intermediate in the aqueous oxidation of the Ge-H bond of Ge(GeH3)F2-H (a cluster model of germanium) by peracetic acid, 3 further explicit waters, etchant at 1 mol/L, multistep oxidation; at this point: adduct
functional: B3LYP-D4/C-PCM
Ge-H distance (bond to the leaving group): 1.536 Å
Ge-O distance (new bond): 2.102 Å
angle between the new bond and the bond to the leaving group: 82 degrees

transition state in the aqueous oxidation of the Ge-H bond of GeH(SiH3)2-H (a cluster model of SiGe) by peracetic acid with HF, 3 further explicit waters, etchant at 1 mol/L, its parts already together, one-step oxidation; at this point: Ge-O forms, H-O forms, Ge-H breaks, O-O breaks and 2 H transfers
functional: B3LYP-D4/C-PCM
Ge-H distance (bond to the leaving group): 1.637 Å
magnitude of the imaginary frequency: 809 cm-1
Ge-O distance (forming bond): 2.970 Å
angle between the forming bond and the bond to the leaving group: 11 degrees